Calculated properties

crystal & symmetry & system & functional & remark & result \\
\hline
Pb7Se6Te & R-3m, rhombohedral & neutral antisite Se on the Pb sublattice (Se(Pb)) (site 3 of 4), 42-atom supercell & r²SCAN+rVV10 & - & total spin moment ms of the cell 2 μB; highest spin magnetic moment among all atomic sites 0.586 μB \\
Fe & P6/mmm & (11-20) surface, 5.7 Å film & PBEsol & doubtful & mean nearest-neighbour distance 2.308 Å; slab thickness between the outermost nuclei 4.069 Å; separation of the closest pair of atoms 2.266 Å \\
HfZrSn (10-10) surface & P-62m, hexagonal & 6.7 Å thick film & HSE06 & - & theoretical bandgap 0.00 eV \\
In3GaTeSe2S & Pm, monoclinic & - & r²SCAN+D3(BJ) & - & K0 28 GPa \\